Computed values

Calculations on LiPbTb$_3$Te$_3$ (Pm-3m) (temperature: 300) with r²SCAN yield a zero-doping thermoelectric power at 300 K common to the two scattering models of 0 μV/K.